Computed values

| compound | system | theory | remark | E_t − E_v (0/-1), Si0.75Ge0.25 [eV] |
|---|---|---|---|---|
| V_O+H near the SiO2/Si0.75Ge0.25(001) interface, with the Si0.75Ge0.25 strained to Si | 5.6 Å into the amorphous SiO2 from interface 1 | HISS | one site in one model; one charge is only metastable; the same calculation in HSE06 missed its lab check | 1.92 |
| In on Si's site near the interface of pseudomorphic Si0.75Ge0.25 on Si(001) | 3.4 Å into the Si from interface 1 | HSE06 | one site in one model; one charge is only metastable; this method missed its lab check | -0.12 |